LDA gives a (001)-oriented surface of Ag1 Sc1 Se2 (space group P2_12_12_1, orthorhombic) (19.6 Å film) an ionization energy of 5.94 eV.
r²SCAN predicts that Si substituting for As (site 1 of 2) in Ga3NPAs (space group P3m1) (1 in 8) has a lattice constant a of 3.685 Å, a lattice constant c of 18.20 Å, a mean distance from the doped site to its 4 nearest neighbours of 2.342 Å and a change in volume per atom of -0.494 %.
r2SCAN+rVV10 predicts that W substituting for Zr (W_Zr) in Se4 Ti1 Zr1 (space group P2/m, monoclinic) (1 in 4) has a density of states within about 0.4 eV of the Fermi level of 0.393 states/eV per atom.
HSE06 gives a (100)-oriented surface of Ir2 Mg1 Nb2 (space group P4/mbm, tetragonal) (3.8 Å film) (remark: doubtful: it includes the strain energy of another functional's geometry) a surface energy of 2.44 J/m2.
MACE-MPA-0 (machine-learned potential) predicts that Al2 Ga3 In1 N6 (space group Pmm2, orthorhombic) has a shear modulus (Hill average) of 93.50 GPa, a Young's modulus (Hill average) of 235.2 GPa, a Poisson's ratio (Hill average) of 0.258 and a Vickers hardness (empirical estimate) of 14.12 GPa.
HSE06 gives a (100)-cut slab of Fe1 Pt8 (about 8 Å thick ({110} on the underlying cubic axes), with Ag for the outermost Pt) a calculated band gap of 0.00 eV.
PBEsol predicts that FeCo4Ni8 (space group C2/m) has a longitudinal speed of sound in a polycrystal of 6.471 km/s, a transverse speed of sound in a polycrystal of 3.558 km/s and an elastic Debye temperature of 540.1 K.
BLYP predicts that a (100)-oriented surface of Hg1 S2 Zr1 (space group C2/c, monoclinic) (15.5 Å film) (remark: doubtful: it includes the strain energy of another functional's geometry) has a surface energy of 0.33 J/m2.